| crystal | space group | method | E_f [eV atom⁻¹] |
|---|---|---|---|
| Na5Ca2LaN2 | P3m1 | vdW-DF-cx | -0.55 |
| TlPd₂Fe₆LaSb₂₄ | R-3 | DFT-r2SCAN | -0.14 |